Computed values

Formula; Space group; System; Theory; Remark; Result
MnAl4; Im-3m; on the lattice of MnGa4; DFT (LDA); doubtful; density of states within about 0.4 eV of the Fermi level 0.529 states/eV per atom
Cd1 Se2 Zn1; P3m1; -; optB88-vdW; -; mean electron effective mass 0.07 m_e
Mo1 N3 Ti2; Immm; 4 GPa; LAK; -; density of states within about 0.2 eV of the Fermi level 0.401 states/eV per atom
Ba1 Pb2 S3; P-3m1; -; PET-OMat-S (machine-learned potential); -; bulk modulus 47 GPa